Simulation summary

At the r²SCAN+rVV10 with HSE06 band edges level, a missing selenium atom (VSe) in AgAlSiSe4 [I-4] shows a unpaired electrons (charge +2) of 0.00, a unpaired electrons (charge 0) of 0.00, a unpaired electrons (charge -1) of 1 and a unpaired electrons (charge -2) of 0.00.